Computed values

Ta10VCr (space group C2/m) by PET-OMat-S (machine-learned potential) -> Voigt–Reuss–Hill shear modulus 39.71 GPa, Hill-averaged Young's modulus 111.3 GPa, VRH Poisson's ratio 0.401, longitudinal wave speed c<sub>L</sub> in a polycrystal 3.978 km/s, shear sound speed (polycrystalline) 1.615 km/s, elastic-constant Debye temperature T<sub>D</sub> 210.2 K
Hf<sub>4</sub>SnPN<sub>2</sub> (space group P-6m2, hexagonal) by MACE-MPA-0 (machine-learned potential) -> Voigt–Reuss–Hill shear modulus 73.96 GPa, Hill-averaged Young's modulus 191.3 GPa, C<sub>11</sub> 229.5 GPa, C<sub>12</sub> 102.2 GPa, C<sub>13</sub> 121.3 GPa, C<sub>33</sub> 240.8 GPa
Sr<sub>2</sub>Zn<sub>2</sub>In<sub>2</sub>GaSn<sub>3</sub> (space group C2, monoclinic) by PET-OMat-S (machine-learned potential) -> Voigt–Reuss–Hill shear modulus 11.54 GPa, Hill-averaged Young's modulus 31.58 GPa, VRH Poisson's ratio 0.369, longitudinal wave speed c<sub>L</sub> in a polycrystal 3.061 km/s, shear sound speed (polycrystalline) 1.395 km/s, elastic-constant Debye temperature T<sub>D</sub> 156.2 K
Zn<sub>3</sub>Cd<sub>2</sub>S<sub>2</sub>Te<sub>3</sub> (space group Cm, monoclinic) by Stillinger-Weber (force field) -> Voigt–Reuss–Hill shear modulus 28.29 GPa, Hill-averaged Young's modulus 73.99 GPa, highest Γ-point phonon frequency of the simulation cell 414.6 cm⁻¹, energy of mixing ΔE<sub>mix</sub> (reference states: Cd<sub>5</sub>S<sub>2</sub>Te<sub>3</sub> and Zn<sub>5</sub>S<sub>2</sub>Te<sub>3</sub>, both in space group Imm2) 4.721 meV atom⁻¹, VRH Poisson's ratio 0.308, longitudinal wave speed c<sub>L</sub> in a polycrystal 4.349 km/s
Hg<sub>5</sub>S<sub>2</sub>Se<sub>3</sub> (space group R3m, rhombohedral) by PBEsol -> Voigt–Reuss–Hill shear modulus 14.74 GPa, Hill-averaged Young's modulus 40.56 GPa, C<sub>11</sub> 79.41 GPa, C<sub>12</sub> 43.87 GPa, C<sub>13</sub> 39.31 GPa, C<sub>33</sub> 86.26 GPa
BaCdPt<sub>2</sub>Ga (space group I-4m2, tetragonal) by SevenNet-l3i5 (machine-learned potential) -> Voigt–Reuss–Hill shear modulus 15.58 GPa, Hill-averaged Young's modulus 43.68 GPa, C<sub>11</sub> 86.98 GPa, C<sub>12</sub> 59.98 GPa, C<sub>13</sub> 70.31 GPa, C<sub>33</sub> 95.81 GPa
LaCu<sub>2</sub>Zn<sub>2</sub>B (space group P4/mmm, tetragonal) by MACE-MPA-0 (machine-learned potential) -> Voigt–Reuss–Hill shear modulus 35.98 GPa, Hill-averaged Young's modulus 94.06 GPa, C<sub>11</sub> 162.3 GPa, C<sub>12</sub> 33.42 GPa, C<sub>13</sub> 51.23 GPa, C<sub>33</sub> 134.6 GPa
ZrInAl2 (space group I-4m2) by MACE-MPA-0 (machine-learned potential) -> Voigt–Reuss–Hill shear modulus 72.23 GPa, Hill-averaged Young's modulus 173.6 GPa, C<sub>11</sub> 176.8 GPa, C<sub>12</sub> 92.60 GPa, C<sub>13</sub> 36.90 GPa, C<sub>33</sub> 189.6 GPa
NbPd<sub>4</sub> (space group I4/m, tetragonal) by PET-OMat-S (machine-learned potential) -> Voigt–Reuss–Hill shear modulus 63.70 GPa, Hill-averaged Young's modulus 171.5 GPa, C<sub>11</sub> 252.6 GPa, C<sub>12</sub> 132.8 GPa, C<sub>13</sub> 166.2 GPa, C<sub>33</sub> 236.6 GPa
BaAlSiF (space group P4/nmm) by HSE06 -> Voigt–Reuss–Hill shear modulus 29.12 GPa, Hill-averaged Young's modulus 73.86 GPa, C<sub>11</sub> 95.56 GPa, C<sub>12</sub> 39.32 GPa, C<sub>13</sub> 34.61 GPa, C<sub>33</sub> 74.51 GPa
Mg<sub>2</sub>Cd<sub>2</sub>TeS<sub>3</sub> (space group Pm, monoclinic) by PET-MAD-S 1.6 (machine-learned potential) -> Voigt–Reuss–Hill shear modulus 11.94 GPa, Hill-averaged Young's modulus 31.58 GPa, highest Γ-point phonon frequency of the simulation cell 364.3 cm⁻¹, energy of mixing ΔE<sub>mix</sub> (reference states: MgCdTe<sub>2</sub> and MgCdS<sub>2</sub>, both in space group Pm) -9.234 meV atom⁻¹, VRH Poisson's ratio 0.322, longitudinal wave speed c<sub>L</sub> in a polycrystal 3.486 km/s
CaZnSi<sub>2</sub>N<sub>4</sub> (space group I-4, tetragonal) by SevenNet-0 (machine-learned potential) -> Voigt–Reuss–Hill shear modulus 61.68 GPa, Hill-averaged Young's modulus 162.2 GPa, C<sub>11</sub> 266.4 GPa, C<sub>12</sub> 103.4 GPa, C<sub>13</sub> 127.2 GPa, C<sub>33</sub> 141.3 GPa
SrCaAuAs (space group F-43m, cubic) by LDA -> Voigt–Reuss–Hill shear modulus 31.34 GPa, Hill-averaged Young's modulus 79.82 GPa, C<sub>11</sub> 119.2 GPa, C<sub>12</sub> 28.39 GPa, C<sub>44</sub> 24.37 GPa
CuAgGa2O4 (space group P2/m) by r2SCAN -> Voigt–Reuss–Hill shear modulus 57.59 GPa, Hill-averaged Young's modulus 154.9 GPa, highest Γ-point phonon frequency of the simulation cell 695.9 cm⁻¹, energy of mixing ΔE<sub>mix</sub> (reference states: CuGaO<sub>2</sub> and AgGaO<sub>2</sub>, both in space group R-3m) 14.98 meV atom⁻¹, VRH Poisson's ratio 0.345, longitudinal wave speed c<sub>L</sub> in a polycrystal 5.994 km/s
YSc<sub>4</sub>GaN<sub>6</sub> (space group P-3m1, trigonal) by PET-OMAD-S (machine-learned potential) -> Voigt–Reuss–Hill shear modulus 115.1 GPa, Hill-averaged Young's modulus 288.4 GPa, C<sub>11</sub> 378.5 GPa, C<sub>12</sub> 117.8 GPa, C<sub>13</sub> 91.29 GPa, C<sub>33</sub> 393.6 GPa
V<sub>2</sub>Pd<sub>5</sub>Rh (space group I4/mmm, tetragonal) by SevenNet-l3i5 (machine-learned potential) -> Voigt–Reuss–Hill shear modulus 74.84 GPa, Hill-averaged Young's modulus 199.2 GPa, C<sub>11</sub> 323.3 GPa, C<sub>12</sub> 107.5 GPa, C<sub>13</sub> 157.6 GPa, C<sub>33</sub> 271.7 GPa
Ru<sub>2</sub>AgNi (space group P4mm, tetragonal) by MACE-MPA-0 (machine-learned potential) -> Voigt–Reuss–Hill shear modulus 77.96 GPa, Hill-averaged Young's modulus 200.9 GPa, C<sub>11</sub> 313.8 GPa, C<sub>12</sub> 71.70 GPa, C<sub>13</sub> 115.9 GPa, C<sub>33</sub> 202.4 GPa
Mg<sub>2</sub>CdO<sub>3</sub> (space group P-3m1, trigonal) by PBEsol -> Voigt–Reuss–Hill shear modulus 83.59 GPa, Hill-averaged Young's modulus 212.1 GPa, C<sub>11</sub> 267.3 GPa, C<sub>12</sub> 91.26 GPa, C<sub>13</sub> 89.78 GPa
Ba<sub>2</sub>AgCuSb<sub>2</sub> (space group P-6m2, hexagonal) by MACE-MPA-0 (machine-learned potential) -> Voigt–Reuss–Hill shear modulus 25.62 GPa, Hill-averaged Young's modulus 63.63 GPa, C<sub>11</sub> 85.59 GPa, C<sub>12</sub> 30.23 GPa, C<sub>13</sub> 24.26 GPa, C<sub>33</sub> 52.84 GPa
Ba<sub>2</sub>CuO<sub>2</sub>F (space group R-3m, rhombohedral) by LDA+U -> Voigt–Reuss–Hill shear modulus 13.13 GPa, Hill-averaged Young's modulus 36.57 GPa, C<sub>11</sub> 99.06 GPa, C<sub>12</sub> 63.94 GPa, C<sub>13</sub> 51.19 GPa, C<sub>33</sub> 48.94 GPa
LiZn<sub>2</sub>GaSe<sub>4</sub> (space group I-42m, tetragonal) by MACE-MPA-0 (machine-learned potential) -> Voigt–Reuss–Hill shear modulus 22.45 GPa, Hill-averaged Young's modulus 57.99 GPa, C<sub>11</sub> 62.90 GPa, C<sub>12</sub> 34.97 GPa, C<sub>13</sub> 38.69 GPa, C<sub>33</sub> 67.76 GPa
CuAu-ordered AgInSe2 (space group P-4m2) by PBEsol -> Voigt–Reuss–Hill shear modulus 14.30 GPa, Hill-averaged Young's modulus 39.46 GPa, C<sub>11</sub> 78.42 GPa, C<sub>12</sub> 35.26 GPa, C<sub>13</sub> 48.76 GPa, C<sub>33</sub> 67.68 GPa
NaTlFe<sub>2</sub>Se<sub>4</sub> (space group C2, monoclinic) by PBEsol -> Voigt–Reuss–Hill shear modulus 6.74 GPa, Hill-averaged Young's modulus 18.69 GPa, highest spin moment of any atom 2.547 μ_B, VRH Poisson's ratio 0.386, longitudinal wave speed c<sub>L</sub> in a polycrystal 2.514 km/s, shear sound speed (polycrystalline) 1.082 km/s
BaSr2Pb3Se4S2 (space group C2) by PET-MAD-S 1.6 (machine-learned potential) -> Voigt–Reuss–Hill shear modulus 27.69 GPa, Hill-averaged Young's modulus 69.21 GPa, highest Γ-point phonon frequency of the simulation cell 208.0 cm⁻¹, energy of mixing ΔE<sub>mix</sub> (reference states: BaSr<sub>2</sub>Pb<sub>3</sub>S<sub>6</sub> and BaSr<sub>2</sub>Pb<sub>3</sub>Se<sub>6</sub>, both in space group C2/m) 6.031 meV atom⁻¹, VRH Poisson's ratio 0.250, longitudinal wave speed c<sub>L</sub> in a polycrystal 3.712 km/s